## amorphous InGaZnO4 quenched at 3 K/ps, O atom (bonded to 1 In, 1 Ga and 2 Zn at 1.89 to 2.16 Å), quenched, defect-free, sample ID 4
r²SCAN results
remark: such values missed their lab check; a learned potential made the glass
¹⁷O quadrupolar coupling constant C_Q: -2.62 MHz
asymmetry ηQ of the quadrupole coupling tensor: 0.55